According to DSH, C2H8N4O3 [P21/c, no. 14] (at 0.5 GPa) has a computed minimum direct band gap of 9.434 eV.
According to HSE06 hybrid DFT, β-Zn2P2O7 [C2/m] has a computed minimum direct band gap of 6.539 eV and a median optical transition energy of 14.10 eV.
At the HSE06+D3(BJ) level, C14H12N2Se4 [P-1, no. 2] (at 2 GPa) shows a computed minimum direct band gap of 1.176 eV.
At the HSE06 hybrid DFT level, Li3AsSSe3 [Cm, no. 8] shows a computed minimum direct band gap of 2.529 eV.